With r²SCAN on HSE06 geometries, we obtain for the titanium–hydrogen complex (Ti(Hf)–Hᵢ) in polar orthorhombic HfO₂ (Pca2₁) (charge -3, spin 1, about C1 symmetry, nucleus: Hf with 7 O at 2.04 to 2.28 Å, 3.51 Å from the atom with the most spin) (remark: hardly checked against measurements for such a metal; the electron may be partly the host's own; the isotropic part lacks core polarization) an isotropic ¹⁷⁷Hf hyperfine coupling a of 1.97 MHz and an axial ¹⁷⁷Hf hyperfine coupling b (A∥ = a + 2b) of 0.13 MHz.
Calculations on the arsenic–carbon complex (As(C)–Cᵢ) in C (Fd3̄m) (charge 0, spin 1/2, about Cs symmetry, nucleus: C with 4 C at 1.45 to 1.58 Å, 2.22 Å from the atom with the most spin, mean of 2 alike) with r²SCAN on HSE06 geometries (remark: its atoms moved far from the named sites; in a test radical the isotropic part was over 25% off the all-electron value) yield an isotropic ¹³C hyperfine coupling a of 70.5 MHz and an axial ¹³C hyperfine coupling b (A∥ = a + 2b) of 5.63 MHz.